With ωB97X-D3(BJ), we obtain for the reaction of Si(NH₂)₃(OCH₃) with NH₃ to form Si(NH₂)₄ and CH₃OH in the gas phase a molar reaction entropy ΔrS at T = 298 K and p = 1 bar of -10.9 J/(mol K) and a zero-point energy difference (products minus reactants) of 3.7 kJ mol⁻¹.